| formula | space group | method | result |
|---|---|---|---|
| hexagonal YPtGe | P-6m2 | DFT-r2SCAN | real part ε_1 of the complex permittivity for 633 nm light -0.70; imaginary part of the dielectric function at 633 nm 18 |
| trigonal ordered Rb0.5K1.5TeO3 | P-3 | DFT-r2SCAN | Bader volume averaged over Rb sites 26.0 Å3; Bader volume averaged over K sites 20.4 Å3; Bader volume averaged over Te sites 24.8 Å3; Bader volume averaged over O sites 19.5 Å3 |